Calculated properties

Within r2SCAN+U shifted to the HSE06 gap, KNiFe(PO4)2 in P2_1/c, no. 14 is found to have a long-wavelength index of refraction of 1.72, a high-frequency dielectric constant of 2.96, a RI at 589 nm of 1.76, a long-wavelength Δn of 0.047, an optical birefringence at 589 nm of 0.061 and a V-number of 25.